Relaxed structures from a DFT study of interstitial C near the interface of nitrided SiO2 on 4H-SiC(11-20)

They can include metastable forms and reference structures, such as a clean host or a free molecule. Learned potentials proposed many of the starting structures, and made any amorphous part.

A periodic cell (C69H4N12O60Si107, charge +3, net moment 1 μB), relaxed in r2SCAN:
252
Lattice="10.6618 0 0 0 10.0772 0 0.2082 1.0451 27.3764" pbc="T T T"
C 2.709 2.134 0.533
Si 2.628 0.169 0.552
Si 0.942 2.864 0.599
Si 9.925 5.402 0.645
Si 8 0.391 0.68
Si 6.245 2.846 0.743
Si 4.614 5.301 0.698
Si 6.194 7.83 0.671
Si 0.911 7.865 0.699
C 6.284 9.698 0.678
N 6.204 4.603 0.846
N 0.991 9.607 0.809
N 7.823 2.14 0.886
N 0.858 4.639 0.893
N 4.623 7.043 0.891
N 10.001 7.141 0.888
Si 1.977 5.395 1.956
Si 0.038 0.191 2.111
C 10.653 2.068 2.063
Si 8.865 2.757 2.139
C 8.866 4.662 2.064
Si 7.111 5.296 2.147
C 7.184 7.177 2.136
Si 8.954 7.802 2.149
C 3.611 9.678 2.108
C 8.933 9.688 2.139
Si 5.372 0.275 2.177
C 5.331 2.158 2.23
Si 3.566 2.738 2.16
C 3.628 4.644 2.175
C 1.877 7.213 2.17
Si 3.665 7.788 2.18
Si 2.727 0.206 3.693
Si 8.055 0.246 3.719
C 2.668 2.126 3.71
C 8.051 2.154 3.737
Si 0.836 2.426 3.685
Si 6.253 2.773 3.746
C 0.425 4.269 3.692
C 6.279 4.671 3.741
Si 4.509 5.299 3.745
Si 9.519 5.315 3.694
C 9.811 7.163 3.739
Si 0.949 7.791 3.74
Si 6.291 7.813 3.719
C 0.919 9.689 3.723
C 6.274 9.702 3.716
C 1.453 5.001 3.771
C 4.504 7.195 3.755
Si 5.397 0.257 5.267
C 10.676 2.095 5.303
C 5.372 2.151 5.28
Si 8.9 2.746 5.294
Si 3.592 2.754 5.28
C 8.888 4.646 5.301
C 3.673 4.652 5.314
Si 7.115 5.296 5.305
C 1.854 7.249 5.318
C 7.158 7.184 5.273
Si 3.648 7.841 5.295
Si 8.93 7.805 5.292
C 3.614 9.714 5.261
C 8.925 9.685 5.271
Si 10.699 10.274 5.303
Si 2.009 5.416 5.496
C 2.713 2.147 6.821
C 8.035 2.141 6.834
Si 0.944 2.76 6.824
Si 6.259 2.765 6.832
C 0.95 4.664 6.815
C 6.281 4.655 6.848
Si 9.825 5.304 6.824
C 4.504 7.188 6.835
C 9.832 7.191 6.821
Si 6.279 7.818 6.824
C 0.942 9.703 6.841
C 6.269 9.701 6.811
Si 2.722 10.331 6.822
Si 8.044 10.325 6.827
Si 4.533 5.293 6.871
Si 0.937 7.833 6.86
C 5.375 2.148 8.36
C 10.713 2.154 8.36
Si 3.602 2.77 8.38
Si 8.932 2.77 8.376
C 3.606 4.662 8.374
C 8.949 4.66 8.36
Si 1.829 5.291 8.399
Si 7.173 5.296 8.379
C 1.836 7.184 8.368
C 7.169 7.188 8.351
Si 3.615 7.817 8.382
Si 8.942 7.814 8.371
C 3.605 9.703 8.363
C 8.942 9.7 8.361
Si 5.385 10.333 8.358
Si 10.715 10.337 8.388
C 2.711 2.148 9.921
C 8.044 2.15 9.915
Si 0.929 2.765 9.921
Si 6.263 2.775 9.903
C 0.939 4.654 9.913
C 6.278 4.664 9.905
Si 4.499 5.294 9.919
Si 9.821 5.286 9.916
C 4.508 7.19 9.913
C 9.838 7.182 9.894
Si 0.952 7.814 9.916
Si 6.288 7.817 9.899
C 0.944 9.701 9.93
C 6.276 9.702 9.884
Si 2.723 10.331 9.923
Si 8.054 10.334 9.91
C 5.383 2.161 11.429
C 3.622 4.669 11.447
C 1.851 7.184 11.426
C 7.18 7.19 11.422
Si 8.966 7.814 11.445
C 8.944 9.703 11.444
Si 5.401 10.338 11.427
C 10.706 2.143 11.453
Si 3.589 2.777 11.476
Si 8.916 2.757 11.479
C 8.929 4.652 11.456
Si 1.832 5.279 11.453
Si 7.148 5.295 11.456
Si 3.637 7.815 11.472
C 3.609 9.708 11.466
Si 10.722 10.325 11.495
Si 0.89 2.733 13.035
Si 6.248 2.783 12.997
C 0.939 4.639 12.993
C 6.271 4.672 13.024
Si 4.482 5.302 13.02
Si 9.839 5.289 12.983
C 4.556 7.183 13.024
C 9.894 7.18 12.963
Si 1.002 7.809 13.005
Si 6.324 7.813 12.995
C 6.296 9.702 12.955
Si 8.068 10.315 13.026
Si 2.713 10.355 13.028
C 8.023 2.138 13.051
C 2.671 2.159 13.05
C 0.952 9.69 13.087
N 2.028 7.118 14.244
N 10.575 2.014 14.335
N 5.226 2.151 14.262
N 3.492 4.636 14.319
N 7.334 7.145 14.278
N 9.025 9.583 14.34
Si 1.887 5.382 14.441
Si 5.36 10.468 14.399
Si 3.647 2.884 14.503
Si 7.241 5.381 14.492
Si 3.603 7.836 14.512
Si 8.938 7.823 14.477
C 3.657 9.702 14.498
Si 8.992 2.776 14.566
C 9.003 4.677 14.56
Si 10.616 10.345 14.599
H 3.163 10.053 15.415
O 6.383 10.112 15.578
O 0.921 5.168 15.743
H 8.404 2.266 15.82
O 6.452 4.93 15.814
O 9.656 7.116 15.762
O 4.207 7.315 15.91
O 3.145 2.523 16.011
Si 9.982 5.501 15.954
O 0.453 9.88 16.084
O 4.158 4.677 17.127
Si 6.414 10.016 17.176
Si 5.74 5.045 17.255
Si 3.338 3.32 17.445
O 9.522 5.039 17.42
Si 4.652 7.595 17.449
O 5.145 9.123 17.607
O 7.794 9.33 17.584
Si 0.54 9.966 17.734
O 6.418 1.42 17.758
O 5.854 6.564 17.772
O 0.378 1.445 18.09
O 1.893 3.575 18.082
O 6.417 3.992 18.26
O 1.972 9.441 18.262
O 4.229 2.499 18.523
O 3.424 7.331 18.454
O 10.092 9.127 18.572
Si 5.839 2.556 18.728
Si 0.933 2.647 19.005
Si 9.862 5.005 19.01
Si 8.537 9.263 19.017
O 0.421 6.034 19.308
Si 2.749 8.504 19.342
O 10.313 3.518 19.45
O 7.889 8.001 19.785
O 8.605 5.469 19.922
O 8.274 10.57 19.944
O 3.959 9.298 20.055
O 1.811 2.107 20.243
O 6.318 2.308 20.23
O 1.78 7.907 20.492
Si 0.659 6.781 20.733
Si 8.429 6.851 20.773
Si 7.216 1.18 20.969
O 9.898 7.386 21.235
Si 4.568 9.765 21.471
O 6.153 10.126 21.466
Si 2.348 1.804 21.718
O 3.744 1.021 21.842
O 1.048 5.698 21.883
O 7.462 6.62 22.04
O 8.066 1.932 22.132
O 1.169 0.948 22.448
O 4.297 8.571 22.534
O 2.623 3.15 22.586
O 9.687 4.102 22.63
O 7.007 4.197 22.94
Si 8.334 3.261 23.023
Si 0.188 5.14 23.136
Si 6.839 5.772 23.28
O 5.305 6.283 23.564
Si 4.947 7.861 23.817
O 10.192 6.354 23.957
O 6.397 8.52 24.046
Si 1.022 10.823 24.037
Si 2.3 3.37 24.147
O 1.196 4.525 24.239
O 10.143 10.687 24.439
O 1.908 9.565 24.504
O 8.602 2.781 24.565
O 7.687 5.968 24.669
O 1.654 2.035 24.803
O 3.592 3.729 25.049
O 7.564 10.514 25.037
Si 9.099 6.644 25.075
O 4.027 8.199 25.137
O 8.899 8.245 25.055
Si 8.905 1.323 25.167
Si 7.442 8.921 25.171
Si 2.86 9.15 25.724
Si 4.029 3.992 26.559
O 9.552 6.109 26.559
O 6.916 8.384 26.613
O 3.392 10.465 26.607
H 0.383 3.66 26.748
O 9.185 1.316 26.772
O 5.572 3.47 26.808
O 4.083 5.624 26.815
O 1.894 8.344 26.773
H 5.955 11.084 27.159

A periodic cell (C69H4N12O60Si107, charge +1, net moment 1 μB), relaxed in r2SCAN:
252
Lattice="10.6618 0 0 0 10.0772 0 0.2082 1.0451 27.3764" pbc="T T T"
Si 2.599 0.162 0.614
Si 8.227 0.654 0.567
C 2.7 2.114 0.576
Si 0.927 2.89 0.644
Si 9.918 5.387 0.698
Si 6.053 7.643 0.713
Si 6.253 2.881 0.799
Si 4.496 5.224 0.812
Si 0.899 7.839 0.77
C 5.92 9.499 0.82
N 7.901 2.306 0.896
N 0.843 4.649 0.875
N 6.152 4.62 0.929
N 4.498 6.959 0.916
N 9.964 7.144 0.879
N 0.972 9.604 0.864
C 10.676 2.147 2.146
Si 8.922 7.828 2.14
C 8.889 9.756 2.07
Si 0.042 0.253 2.177
Si 3.542 2.729 2.223
Si 8.909 2.85 2.235
C 8.901 4.717 2.161
Si 1.767 5.27 2.236
Si 7.118 5.291 2.231
C 1.811 7.152 2.239
C 7.136 7.187 2.152
Si 3.571 7.736 2.243
C 3.544 9.651 2.172
C 5.334 2.138 2.259
C 3.525 4.615 2.259
Si 5.266 0.274 2.356
Si 8.026 0.278 3.718
C 2.656 2.119 3.749
Si 0.883 2.767 3.75
C 9.763 7.225 3.738
Si 2.649 0.226 3.757
C 8.028 2.176 3.76
Si 6.238 2.782 3.794
C 0.884 4.661 3.774
C 6.24 4.672 3.782
Si 4.446 5.272 3.792
Si 9.776 5.322 3.756
C 4.466 7.175 3.781
Si 0.897 7.806 3.77
Si 6.244 7.799 3.761
C 0.874 9.697 3.753
C 6.248 9.692 3.778
Si 5.346 0.252 5.324
Si 10.671 0.255 5.305
C 5.342 2.146 5.308
C 10.672 2.147 5.292
Si 3.558 2.761 5.305
Si 8.901 2.78 5.315
C 3.558 4.649 5.313
C 8.896 4.671 5.291
Si 1.78 5.285 5.313
Si 7.122 5.295 5.32
C 1.788 7.183 5.299
C 7.128 7.188 5.289
Si 3.569 7.803 5.315
Si 8.899 7.822 5.295
C 3.566 9.693 5.287
C 8.893 9.71 5.267
C 2.675 2.143 6.84
C 8.008 2.153 6.843
Si 0.899 2.77 6.843
C 0.898 4.658 6.843
C 6.232 4.662 6.846
Si 9.788 5.296 6.841
C 4.459 7.183 6.843
C 9.789 7.191 6.826
Si 0.904 7.81 6.842
Si 6.235 7.809 6.838
C 0.9 9.698 6.839
C 6.236 9.697 6.838
Si 2.675 10.327 6.845
Si 8.012 10.336 6.832
Si 6.231 2.775 6.852
Si 4.454 5.287 6.853
C 5.341 2.148 8.374
C 10.675 2.144 8.376
Si 3.565 2.77 8.39
Si 8.899 2.771 8.391
C 3.566 4.658 8.381
C 8.899 4.66 8.374
Si 1.79 5.289 8.384
Si 7.125 5.293 8.384
C 1.797 7.184 8.367
C 7.13 7.186 8.361
Si 3.573 7.809 8.387
Si 8.906 7.81 8.372
C 3.569 9.699 8.377
C 8.903 9.699 8.365
Si 5.346 10.332 8.379
Si 10.679 10.329 8.392
C 2.675 2.145 9.93
C 8.007 2.146 9.925
Si 0.896 2.764 9.925
Si 6.23 2.774 9.914
C 0.901 4.653 9.913
C 6.236 4.662 9.914
Si 4.462 5.291 9.919
Si 9.787 5.286 9.92
C 4.473 7.188 9.917
C 9.801 7.182 9.899
Si 0.917 7.805 9.911
Si 6.249 7.811 9.905
C 0.909 9.694 9.935
C 6.242 9.698 9.897
Si 2.685 10.326 9.932
Si 8.019 10.329 9.917
C 5.348 2.157 11.439
Si 1.799 5.277 11.448
C 1.815 7.184 11.428
C 7.144 7.191 11.429
Si 8.93 7.809 11.442
Si 5.364 10.332 11.433
C 10.67 2.138 11.457
Si 3.558 2.774 11.476
Si 8.886 2.756 11.482
C 3.584 4.666 11.451
C 8.89 4.65 11.461
Si 7.117 5.295 11.456
Si 3.596 7.808 11.467
C 3.577 9.705 11.47
C 8.906 9.701 11.454
Si 10.683 10.318 11.494
Si 0.859 2.73 13.029
Si 6.22 2.779 12.998
C 0.899 4.634 12.991
C 6.234 4.669 13.03
Si 4.45 5.298 13.015
Si 9.813 5.292 12.975
C 4.521 7.181 13.026
C 9.856 7.179 12.97
Si 0.963 7.797 12.989
Si 6.287 7.806 12.992
C 6.261 9.7 12.965
Si 2.674 10.345 13.023
Si 8.039 10.307 13.03
C 7.988 2.134 13.056
C 2.634 2.152 13.052
C 0.919 9.685 13.088
N 10.545 2.011 14.34
N 5.195 2.147 14.271
N 3.461 4.632 14.326
N 1.984 7.113 14.252
N 7.292 7.145 14.288
Si 1.852 5.378 14.427
N 8.983 9.587 14.364
Si 5.316 10.461 14.387
Si 3.614 2.879 14.482
Si 7.214 5.385 14.479
Si 3.56 7.828 14.494
Si 8.905 7.825 14.455
C 3.619 9.693 14.498
Si 8.961 2.773 14.556
C 8.97 4.675 14.559
Si 10.574 10.335 14.578
H 3.11 10.048 15.405
O 6.325 10.107 15.586
O 0.89 5.16 15.743
H 8.38 2.277 15.822
O 6.44 4.92 15.818
O 9.614 7.115 15.762
Si 9.951 5.505 15.932
O 4.168 7.314 15.91
O 3.116 2.517 16.005
O 0.444 9.894 16.082
O 4.141 4.674 17.137
Si 5.724 5.037 17.243
Si 6.385 9.995 17.167
Si 3.319 3.315 17.419
O 9.515 5.052 17.425
Si 4.625 7.582 17.435
O 5.125 9.105 17.636
O 7.766 9.302 17.573
Si 0.54 9.962 17.716
O 6.41 1.392 17.778
O 5.828 6.554 17.777
O 0.381 1.43 18.132
O 1.882 3.581 18.077
O 6.393 3.983 18.261
O 1.969 9.443 18.279
O 4.206 2.485 18.505
O 3.407 7.317 18.463
O 10.09 9.111 18.55
Si 5.815 2.544 18.711
Si 0.937 2.654 19.006
Si 9.862 5.006 19.001
Si 8.537 9.252 18.985
O 0.425 6.027 19.328
Si 2.746 8.495 19.345
O 10.313 3.521 19.454
O 7.907 8.005 19.796
O 8.61 5.469 19.931
O 8.286 10.574 19.9
O 3.961 9.262 20.085
O 6.292 2.291 20.22
O 1.838 2.159 20.253
O 1.778 7.908 20.504
Si 0.666 6.776 20.746
Si 8.44 6.851 20.777
Si 7.226 1.173 20.922
O 9.906 7.374 21.261
O 6.202 10.091 21.442
Si 4.608 9.762 21.469
Si 2.434 1.825 21.695
O 3.85 1.072 21.78
O 1.077 5.712 21.909
O 7.471 6.627 22.049
O 8.083 1.942 22.069
O 1.309 0.898 22.416
O 2.697 3.152 22.597
O 9.709 4.109 22.572
O 4.328 8.621 22.588
O 7.027 4.2 22.92
Si 8.359 3.265 22.959
Si 0.209 5.119 23.139
Si 6.851 5.774 23.286
O 5.322 6.303 23.568
Si 4.973 7.881 23.863
O 10.196 6.29 24.003
Si 1.145 10.775 24.002
O 6.435 8.526 24.079
Si 2.352 3.351 24.159
O 1.211 4.471 24.225
O 10.248 10.642 24.337
O 8.663 2.755 24.481
O 2.004 9.524 24.507
O 7.687 5.941 24.68
O 1.724 1.995 24.78
O 7.755 10.456 24.97
Si 9.061 1.321 25.085
O 3.621 3.71 25.085
Si 9.11 6.57 25.135
O 8.936 8.175 25.117
O 4.075 8.198 25.196
Si 7.505 8.885 25.196
Si 2.887 9.136 25.797
H 6.504 1.219 26.207
Si 4.016 3.959 26.622
O 9.51 6.047 26.617
O 6.899 8.452 26.638
O 9.405 1.472 26.669
O 3.397 10.467 26.657
O 5.591 3.485 26.849
H 0.409 3.626 26.778
O 1.877 8.365 26.807
O 4.055 5.581 26.862
C 6.729 1.187 27.265

A periodic cell (C69H4N12O60Si107, charge +1, net moment 1 μB), relaxed in r2SCAN:
252
Lattice="10.6618 0 0 0 10.0772 0 0.2082 1.0451 27.3764" pbc="T T T"
N 5.094 7.42 0.092
Si 2.58 0.135 0.592
C 2.684 2.068 0.559
Si 0.913 2.87 0.637
Si 6.635 8.05 0.612
Si 8.072 0.507 0.711
Si 9.913 5.401 0.667
C 6.368 9.838 0.703
Si 6.247 2.825 0.8
Si 4.445 5.016 0.788
C 4.263 6.908 0.829
Si 0.886 7.833 0.821
N 7.865 2.227 0.917
N 0.833 4.636 0.866
N 6.13 4.586 0.9
N 9.98 7.135 0.947
N 0.962 9.587 0.88
C 10.676 2.132 2.149
C 8.888 4.694 2.123
C 3.583 9.666 2.136
Si 0.051 0.242 2.203
Si 5.362 0.264 2.211
Si 3.528 2.672 2.227
Si 8.894 2.814 2.209
Si 1.743 5.246 2.242
Si 7.11 5.292 2.186
C 7.173 7.196 2.153
Si 8.975 7.807 2.224
C 8.942 9.719 2.156
C 5.314 2.137 2.263
C 3.495 4.559 2.27
C 1.773 7.138 2.295
Si 3.471 7.814 2.343
Si 8.04 0.258 3.747
Si 9.767 5.289 3.75
C 4.481 7.151 3.747
Si 6.261 7.808 3.735
C 6.254 9.691 3.735
Si 2.675 0.218 3.751
C 2.648 2.098 3.758
C 8.031 2.16 3.764
Si 0.875 2.745 3.753
Si 6.237 2.767 3.782
C 0.876 4.636 3.779
C 6.244 4.668 3.756
Si 4.448 5.241 3.779
C 9.775 7.188 3.793
Si 0.886 7.793 3.819
C 0.9 9.682 3.769
Si 5.363 0.238 5.292
Si 10.682 0.24 5.316
C 5.347 2.134 5.302
C 10.671 2.131 5.298
Si 3.563 2.743 5.303
Si 8.899 2.762 5.317
C 3.561 4.634 5.306
C 8.892 4.652 5.289
Si 1.78 5.265 5.315
Si 7.12 5.284 5.307
C 1.801 7.164 5.318
C 7.124 7.178 5.279
Si 3.576 7.788 5.318
Si 8.897 7.805 5.322
C 3.584 9.674 5.279
C 8.905 9.692 5.292
C 2.682 2.127 6.839
C 8.012 2.137 6.848
Si 0.903 2.752 6.846
Si 6.236 2.759 6.848
C 0.902 4.641 6.846
C 6.236 4.648 6.838
Si 4.459 5.269 6.849
Si 9.79 5.278 6.841
C 4.468 7.166 6.836
C 9.795 7.173 6.841
Si 6.242 7.798 6.832
C 0.912 9.682 6.848
C 6.242 9.685 6.826
Si 2.688 10.31 6.842
Si 8.019 10.321 6.843
Si 0.911 7.794 6.857
C 5.348 2.134 8.373
C 10.681 2.129 8.38
Si 3.572 2.754 8.391
Si 8.904 2.755 8.394
C 3.571 4.643 8.378
C 8.904 4.644 8.375
Si 1.795 5.273 8.386
Si 7.13 5.279 8.38
C 1.805 7.168 8.376
C 7.136 7.172 8.358
Si 3.579 7.795 8.386
Si 8.912 7.795 8.383
C 3.579 9.683 8.375
C 8.912 9.684 8.376
Si 5.356 10.317 8.372
Si 10.688 10.314 8.399
C 2.683 2.131 9.932
C 8.014 2.132 9.93
Si 0.903 2.75 9.929
Si 6.237 2.76 9.914
C 0.907 4.638 9.916
C 6.243 4.648 9.912
Si 4.468 5.276 9.918
Si 9.793 5.271 9.923
C 4.48 7.173 9.914
C 9.809 7.167 9.906
Si 0.925 7.791 9.918
Si 6.257 7.797 9.904
C 0.918 9.68 9.941
C 6.25 9.685 9.895
Si 2.694 10.312 9.933
Si 8.027 10.316 9.924
C 5.356 2.144 11.441
C 1.823 7.17 11.433
C 7.152 7.178 11.428
Si 8.939 7.796 11.448
Si 5.374 10.32 11.434
C 10.678 2.125 11.462
Si 8.894 2.742 11.487
Si 3.567 2.76 11.479
C 8.897 4.637 11.464
C 3.592 4.652 11.451
Si 1.806 5.263 11.452
Si 7.124 5.282 11.456
Si 3.604 7.795 11.466
C 3.587 9.692 11.471
C 8.915 9.687 11.461
Si 10.693 10.305 11.5
Si 0.868 2.717 13.034
Si 6.228 2.767 13.001
C 0.907 4.621 12.995
C 6.242 4.657 13.031
Si 4.457 5.286 13.016
Si 9.821 5.279 12.979
C 4.53 7.168 13.022
C 9.865 7.167 12.975
Si 0.973 7.784 12.995
Si 6.295 7.794 12.992
C 6.271 9.688 12.967
Si 2.684 10.333 13.026
Si 8.049 10.295 13.036
C 2.643 2.14 13.058
C 7.997 2.122 13.061
C 0.931 9.672 13.092
N 10.554 1.998 14.345
N 5.202 2.138 14.273
N 3.469 4.622 14.329
N 1.995 7.102 14.257
N 7.301 7.134 14.288
Si 1.859 5.367 14.433
N 8.996 9.576 14.37
Si 5.329 10.452 14.391
Si 3.623 2.869 14.491
Si 7.221 5.374 14.481
Si 3.573 7.816 14.492
Si 8.915 7.814 14.459
C 3.632 9.682 14.5
Si 8.97 2.76 14.561
C 8.977 4.664 14.562
Si 10.589 10.322 14.585
H 3.121 10.035 15.406
O 6.345 10.113 15.588
O 0.894 5.15 15.748
H 8.389 2.266 15.828
O 6.448 4.914 15.821
O 9.621 7.106 15.766
Si 9.954 5.495 15.938
O 4.201 7.306 15.898
O 3.13 2.515 16.018
O 0.475 9.876 16.083
O 4.153 4.674 17.143
Si 5.736 5.037 17.248
Si 6.407 10.006 17.17
Si 3.332 3.316 17.433
O 9.508 5.049 17.429
Si 4.646 7.583 17.425
O 5.151 9.104 17.63
O 7.798 9.337 17.582
Si 0.572 9.976 17.718
O 6.412 1.4 17.786
O 5.843 6.554 17.781
O 0.383 1.454 18.087
O 1.898 3.589 18.097
O 6.407 3.988 18.269
O 2.002 9.485 18.31
O 3.407 7.328 18.429
O 4.218 2.494 18.525
O 10.122 9.137 18.561
Si 5.828 2.552 18.726
Si 0.932 2.655 18.999
Si 9.862 5.016 19.005
Si 8.569 9.289 18.993
O 0.429 6.04 19.308
Si 2.78 8.498 19.346
O 10.316 3.529 19.455
O 7.946 8.035 19.794
O 8.622 5.49 19.95
O 8.315 10.604 19.919
O 4.029 9.198 20.101
O 1.806 2.102 20.239
O 6.312 2.305 20.233
O 1.809 7.902 20.497
Si 0.694 6.77 20.732
Si 8.468 6.885 20.784
Si 7.256 1.202 20.947
O 9.945 7.376 21.266
Si 4.648 9.749 21.481
O 6.232 10.119 21.47
Si 2.399 1.772 21.683
O 3.812 1.017 21.762
O 1.12 5.678 21.862
O 8.1 1.974 22.1
O 7.479 6.721 22.052
O 1.257 0.88 22.429
O 2.696 3.109 22.556
O 9.764 4.081 22.577
O 4.422 8.642 22.637
O 7.054 4.269 22.835
Si 8.367 3.317 22.967
Si 0.278 5.089 23.114
Si 6.875 5.822 23.266
O 5.345 6.323 23.577
Si 4.931 7.865 23.947
O 10.286 6.267 23.967
Si 1.03 10.814 24.015
Si 2.393 3.308 24.125
O 1.294 4.466 24.204
O 10.141 10.846 24.366
O 8.576 2.908 24.536
O 6.29 8.499 24.51
O 7.741 5.962 24.641
O 1.75 9.492 24.566
O 8.972 8.238 24.675
O 1.743 1.978 24.768
O 7.634 10.583 24.844
O 3.687 3.602 25.037
Si 9.158 6.658 25.013
Si 8.909 1.453 25.125
O 3.836 8.105 25.129
Si 7.647 9.009 25.143
Si 2.743 9.115 25.767
O 9.542 6.231 26.537
Si 4.026 3.836 26.586
O 3.317 10.437 26.608
O 9.156 1.413 26.724
O 7.752 8.708 26.739
H 0.375 3.613 26.779
O 4.015 5.464 26.812
O 5.595 3.404 26.852
O 1.875 8.316 26.882
H 6.038 1.082 27.166
